First-principles data

crystal  system  theory  remark  total spin moment m$_s$ of the cell [μB]
tantalum(IV) sulfide (TaS$_2$)  neutral S-site vacancy in a sheet, with +4% equibiaxial in-plane strain applied to a 36-atom cell  WC  doubtful  0.029